Computed values

transition-state theory on r²SCAN+rVV10 predicts that tetrakis(dimethylamido)hafnium adsorbed on a full inhibitor layer of diethyl disulfide (bound by Et2S2 → 2 C2H5S*; 2.5 per nm²), less one molecule per cell, on Ru(0001) (clean surface) (1.57 nm² cell) (remark: not checked against measurements; with estimated vibrations) has an Arrhenius E_a for molecular desorption at 250 °C of 1.51 eV, a log10 of the pre-exponential factor for molecular desorption in s⁻¹ at 250 °C of 23.6, a log10 k_des (k_des in s⁻¹) for desorption of the intact molecule at 150 °C of 5.6, a log10 k_des (k_des in s⁻¹) for desorption of the intact molecule at 250 °C of 9.0 and a log10 k_des (k_des in s⁻¹) for desorption of the intact molecule at 350 °C of 11.3.
transition-state theory on HSE06-D3(BJ)//r²SCAN+rVV10 gives tetrakis(dimethylamido)hafnium adsorbed on a full inhibitor layer of butanethiol (bound by BuSH → C4H9S* + H*; 0.8 per nm²) on bare a-HfO2 (1.19 nm² cell) (remark: not checked against measurements; one patch of a glass that a learned potential made; with estimated vibrations) an Arrhenius E_a for molecular desorption at 250 °C of 3.26 eV, a log10 k_des (k_des in s⁻¹) for desorption of the intact molecule at 150 °C of -16.3, a log10 k_des (k_des in s⁻¹) for desorption of the intact molecule at 250 °C of -8.8 and a log10 k_des (k_des in s⁻¹) for desorption of the intact molecule at 350 °C of -3.8.
transition-state theory on optB88-vdW//r²SCAN+rVV10 gives bis(cyclopentadienyl)ruthenium adsorbed on Co(0001) (clean surface) (0.84 nm² cell) (remark: not checked against measurements; crowded by its periodic images; the adsorbed molecule has a nearly broken bond) an Arrhenius E_a for molecular desorption at 250 °C of 1.26 eV, a log10 k_des (k_des in s⁻¹) for desorption of the intact molecule at 150 °C of 0.9, a log10 k_des (k_des in s⁻¹) for desorption of the intact molecule at 250 °C of 3.8, a log10 k_des (k_des in s⁻¹) for desorption of the intact molecule at 350 °C of 5.8 and a log10 k_des (k_des in s⁻¹) for desorption of the intact molecule at 450 °C of 7.1.
transition-state theory on rev-vdW-DF2//r²SCAN+rVV10 gives bis(acetylacetonato)dicarbonylruthenium adsorbed on amorphous Al2O3 with 7.2 OH per nm² (2.22 nm² cell) (remark: not checked against measurements; one patch of a glass that a learned potential made; the slab has a lower form) an Arrhenius E_a for molecular desorption at 250 °C of 1.21 eV, a log10 k_des (k_des in s⁻¹) for desorption of the intact molecule at 150 °C of 6.6, a log10 k_des (k_des in s⁻¹) for desorption of the intact molecule at 250 °C of 9.4, a log10 k_des (k_des in s⁻¹) for desorption of the intact molecule at 350 °C of 11.3 and a log10 k_des (k_des in s⁻¹) for desorption of the intact molecule at 450 °C of 12.6.
transition-state theory on optB88-vdW//r²SCAN+rVV10 predicts that MoOCl4 adsorbed on F-terminated amorphous SiO2 (4.1 F nm⁻²) (1.45 nm² cell) (remark: not checked against measurements; one patch of a glass that a learned potential made; the slab has a lower form) has an Arrhenius E_a for molecular desorption at 250 °C of 0.75 eV, a log10 k_des (k_des in s⁻¹) for desorption of the intact molecule at 150 °C of 8.0, a log10 k_des (k_des in s⁻¹) for desorption of the intact molecule at 250 °C of 9.8, a log10 k_des (k_des in s⁻¹) for desorption of the intact molecule at 350 °C of 10.9 and a log10 k_des (k_des in s⁻¹) for desorption of the intact molecule at 450 °C of 11.7.
transition-state theory on optB88-vdW//r²SCAN+rVV10 gives MoCl5 adsorbed on a full inhibitor layer of phenylphosphonic acid (bound by PhPO3H2 → PC6H6O3* + ½ H2; 2.0 per nm²), less one molecule per cell, on bare Mo(110) (1.54 nm² cell) (remark: not checked against measurements; with estimated vibrations) an Arrhenius E_a for molecular desorption at 400 °C of 6.44 eV, a log10 k_des (k_des in s⁻¹) for desorption of the intact molecule at 250 °C of -44.0, a log10 k_des (k_des in s⁻¹) for desorption of the intact molecule at 400 °C of -30.2 and a log10 k_des (k_des in s⁻¹) for desorption of the intact molecule at 550 °C of -21.4.
transition-state theory on optB88-vdW//r²SCAN+rVV10 gives TiBr4 adsorbed on a full inhibitor layer of butanethiol (bound by BuSH → C4H9S* + ½ H2; 6.1 per nm²), less one molecule per cell, on Cu(111) (clean surface) (1.48 nm² cell) (remark: not checked against measurements; with estimated vibrations) an Arrhenius E_a for molecular desorption at 400 °C of 0.82 eV, a log10 k_des (k_des in s⁻¹) for desorption of the intact molecule at 250 °C of 8.8, a log10 k_des (k_des in s⁻¹) for desorption of the intact molecule at 400 °C of 10.6 and a log10 k_des (k_des in s⁻¹) for desorption of the intact molecule at 550 °C of 11.7.
transition-state theory on rev-vdW-DF2//r²SCAN+rVV10 gives MoCl5 adsorbed on a full inhibitor layer of (dimethylamino)trimethylsilane (bound by SiMe3(NMe2) + H* → SiC3H9* + C2H7N; 2.3 per nm²), less one molecule per cell, on hydroxylated rutile SnO2(110), with 4.7 terminal OH and 4.7 bridging OH per nm² (1.29 nm² cell) (remark: not checked against measurements; sensitive to the slab's thickness; with estimated vibrations) an Arrhenius E_a for molecular desorption at 400 °C of 1.13 eV, a log10 k_des (k_des in s⁻¹) for desorption of the intact molecule at 250 °C of 6.7, a log10 k_des (k_des in s⁻¹) for desorption of the intact molecule at 400 °C of 9.1 and a log10 k_des (k_des in s⁻¹) for desorption of the intact molecule at 550 °C of 10.7.
transition-state theory on rev-vdW-DF2//r²SCAN+rVV10 predicts that bis(ethylcyclopentadienyl)ruthenium adsorbed on a full inhibitor layer of pyridine (bound by pyridine → C5H4N* + H*; 2.0 per nm²), less one molecule per cell, on amorphous MoO3 with 4.1 × 10¹⁴ OH/cm² (model of Mo native oxide) (1.46 nm² cell) (remark: not checked against measurements; one patch of a glass that a learned potential made; with estimated vibrations) has an Arrhenius E_a for molecular desorption at 250 °C of 0.72 eV, a log10 k_des (k_des in s⁻¹) for desorption of the intact molecule at 150 °C of 9.6, a log10 k_des (k_des in s⁻¹) for desorption of the intact molecule at 250 °C of 11.3 and a log10 k_des (k_des in s⁻¹) for desorption of the intact molecule at 350 °C of 12.4.
transition-state theory on r²SCAN+rVV10 gives bis(cyclopentadienyl)ruthenium adsorbed on bare TiC(100) (1.21 nm² cell) (remark: not checked against measurements) an Arrhenius E_a for molecular desorption at 250 °C of 0.58 eV, a log10 of the pre-exponential factor for molecular desorption in s⁻¹ at 250 °C of 15.9, a log10 k_des (k_des in s⁻¹) for desorption of the intact molecule at 150 °C of 9.0, a log10 k_des (k_des in s⁻¹) for desorption of the intact molecule at 250 °C of 10.4, a log10 k_des (k_des in s⁻¹) for desorption of the intact molecule at 350 °C of 11.2 and a log10 k_des (k_des in s⁻¹) for desorption of the intact molecule at 450 °C of 11.8.
transition-state theory on r²SCAN+rVV10 predicts that (dimethylamino)dimethyl(octyl)silane adsorbed on clean (100) surface of TiN (1.78 nm² cell) (remark: not checked against measurements; crowded by its periodic images) has an Arrhenius E_a for molecular desorption at 250 °C of 1.83 eV, a log10 of the pre-exponential factor for molecular desorption in s⁻¹ at 250 °C of 21.5, a log10 k_des (k_des in s⁻¹) for desorption of the intact molecule at 150 °C of -0.2, a log10 k_des (k_des in s⁻¹) for desorption of the intact molecule at 250 °C of 3.9, a log10 k_des (k_des in s⁻¹) for desorption of the intact molecule at 350 °C of 6.8 and a log10 k_des (k_des in s⁻¹) for desorption of the intact molecule at 450 °C of 8.8.
transition-state theory on optB88-vdW//r²SCAN+rVV10 predicts that tricarbonyl(cycloheptatriene)molybdenum adsorbed on a full inhibitor layer of butanal (bound by butanal → C4H7O* + ½ H2; 4.0 per nm²), less one molecule per cell, on W(110) (clean surface) (1.48 nm² cell) (remark: not checked against measurements; the adsorbed molecule has taken so much charge that it has all but reacted; the inhibitors move aside, over an unknown barrier; with estimated vibrations) has an Arrhenius E_a for molecular desorption at 250 °C of 2.76 eV, a log10 k_des (k_des in s⁻¹) for desorption of the intact molecule at 150 °C of -11.3, a log10 k_des (k_des in s⁻¹) for desorption of the intact molecule at 250 °C of -5.0 and a log10 k_des (k_des in s⁻¹) for desorption of the intact molecule at 350 °C of -0.7.
transition-state theory on ωB97M-V//r²SCAN+rVV10 gives H2 adsorbed on a-Ta2O5 with 4.7 OH nm⁻², bearing O-Ru(C5H5)* from O-H* + RuCp2 → O-Ru(C5H5)* + CpH (1.27 nm² cell) (remark: not checked against measurements; a bond of the adsorbed molecule is much longer than in the gas; one patch of a glass that a learned potential made; the reference surface relaxed to a lower form; the slab has a lower form) an Arrhenius E_a for molecular desorption at 250 °C of 0.47 eV, a log10 k_des (k_des in s⁻¹) for desorption of the intact molecule at 150 °C of 9.9, a log10 k_des (k_des in s⁻¹) for desorption of the intact molecule at 250 °C of 11.0, a log10 k_des (k_des in s⁻¹) for desorption of the intact molecule at 350 °C of 11.7 and a log10 k_des (k_des in s⁻¹) for desorption of the intact molecule at 450 °C of 12.2.
transition-state theory on r²SCAN+rVV10 predicts that HfCl4 adsorbed on a full inhibitor layer of aniline (bound by aniline + OH* → C6H6N* + H2O; 4.9 per nm²), less one molecule per cell, on hydroxylated wurtzite ZnO(0001) (5.6 bridging OH/nm²) (1.44 nm² cell) (remark: not checked against measurements; the polar slab has an unscreened field; with estimated vibrations) has an Arrhenius E_a for molecular desorption at 250 °C of 0.45 eV, a log10 of the pre-exponential factor for molecular desorption in s⁻¹ at 250 °C of 16.5, a log10 k_des (k_des in s⁻¹) for desorption of the intact molecule at 150 °C of 11.1, a log10 k_des (k_des in s⁻¹) for desorption of the intact molecule at 250 °C of 12.1 and a log10 k_des (k_des in s⁻¹) for desorption of the intact molecule at 350 °C of 12.8.
transition-state theory on optB88-vdW//r²SCAN+rVV10 predicts that MoO2Cl2 adsorbed on a full inhibitor layer of aniline (bound by aniline + OH* → C6H6N* + H2O; 3.3 per nm²) on hydroxyl-covered hexagonal La2O3(0001) (OH coverage 10.0 nm⁻²) (1.20 nm² cell) (remark: not checked against measurements; the slab has a lower form; the surface has many forms, and lower ones may exist; with estimated vibrations) has an Arrhenius E_a for molecular desorption at 400 °C of 0.74 eV, a log10 k_des (k_des in s⁻¹) for desorption of the intact molecule at 250 °C of 9.3, a log10 k_des (k_des in s⁻¹) for desorption of the intact molecule at 400 °C of 10.9 and a log10 k_des (k_des in s⁻¹) for desorption of the intact molecule at 550 °C of 11.9.
transition-state theory on r²SCAN+rVV10 predicts that tricarbonyl(trimethylenemethane)ruthenium adsorbed on bare tetragonal W2N(001), of the β-Mo2N type (1.46 nm² cell) (remark: not checked against measurements; the adsorbed molecule has a nearly broken bond; the slab has a lower form) has an Arrhenius E_a for molecular desorption at 250 °C of 5.38 eV, a log10 of the pre-exponential factor for molecular desorption in s⁻¹ at 250 °C of 20.9, a log10 k_des (k_des in s⁻¹) for desorption of the intact molecule at 150 °C of -43.2, a log10 k_des (k_des in s⁻¹) for desorption of the intact molecule at 250 °C of -30.9, a log10 k_des (k_des in s⁻¹) for desorption of the intact molecule at 350 °C of -22.6 and a log10 k_des (k_des in s⁻¹) for desorption of the intact molecule at 450 °C of -16.7.